Compound, Space group, System, Theory, Remark, Result
ScRh3B2, P6/mmm, -, r2SCAN meta-GGA, -, enthalpy of formation -0.72 eV per atom
4H-Ge, -, -2.4% uniaxial strain along [11-20], QSGW, doubtful, calculated smallest direct gap 0.865 eV
Mg3RuGa3Ge2, P-62m, -, DFT (PBEsol), without LO-TO splitting, top zone-centre optical mode 247 cm-1
YZrCu2Al2, P-6m2, on the lattice of YZrCu2Ga2, HSE06 hybrid DFT, -, density of states N(E) averaged over approximately EF ± 0.2 eV 0.652 states/eV per atom
Sc3Pt2Al, Immm, -1% biaxial strain in the (001) plane, DFT (PBEsol), without LO-TO splitting, top zone-centre optical mode 377 cm-1
Ba2AgSb, R3m, -, r2SCAN meta-GGA, -, hole effective mass (harmonic mean over directions) 0.929 m_0
Ge5Si3, Cm, -, PET-OMat-S (machine-learned potential), -, enthalpy of formation 0.02 eV per atom
Pt3S2, R32, -, DFT (PBEsol), -, lowest zone-centre optic mode frequency (negative when imaginary) 100.8 cm-1
ordered Si1.5Ge0.5C, I-4m2, +1.5% biaxial strain in the (100) plane, PET-MAD-S 1.6 (machine-learned potential), -, volume per atom 13.4 A^3/atom
Cu3SeS, R3, -, HSE06 hybrid DFT, -, volume per atom 16.2 A^3/atom
SiGe5, Imm2, -, DFT-LDA, -, volume per atom 21.4 A^3/atom
SnMoS3Te, P3m1, -, r2SCAN+rVV10, doubtful, density of states N(E) averaged over approximately EF ± 0.2 eV 0.319 states/eV per atom